DFT results

1. Cs5RbBr6 (P2/m), [100] axis strained uniaxially by -2.4%: PW91 effective mass of electrons 0.33 m_e
2. ordered In0.4Ga0.6P (I-4m2): DFT (PBEsol) effective mass of electrons 0.07 m_e
3. ordered AlP0.5As0.5 (R3m): DFT (PBE) effective mass of electrons 0.33 m_e
4. MoTe4Br (P-1), at 2 GPa: DFT-LDA (remark: doubtful) effective mass of electrons 0.36 m_e
5. Sc2InGaSe6 (R3), (0001)-plane biaxial strain: +1%: rVV10 (remark: doubtful: the gap is so narrow that the bands may be inverted) effective mass of electrons 0.44 m_e
6. In3GaSe2S2 (P3m1), (0001)-plane biaxial strain: -3.6%: PBE+D3(BJ) effective mass of electrons 0.14 m_e
7. Cd2ZnSeTe2 (Imm2), (100)-plane biaxial strain: +2%: DFT (PBEsol) (remark: doubtful: the gap is so narrow that the bands may be inverted) effective mass of electrons 0.05 m_e
8. Cu2InAlO4 (P-3m1), (0001)-plane biaxial strain: -1.6%: DFT (PBEsol) effective mass of electrons 0.52 m_e
9. LaYScAlO6 (R3), (10-10)-plane biaxial strain: +0.8%: r2SCAN meta-GGA (remark: doubtful) effective mass of electrons 2.24 m_e
10. ordered AlSb0.25As0.75 (P-43m): PBEsol+D3(BJ) effective mass of electrons 0.17 m_e
11. ScPO4 (I-4), (001)-plane biaxial strain: +1.6%: r2SCAN meta-GGA (remark: doubtful) effective mass of electrons 0.87 m_e
12. Pb2HfTiO6 (P4mm), (001)-plane biaxial strain: +2%: SCAN (remark: doubtful) effective mass of electrons 1.11 m_e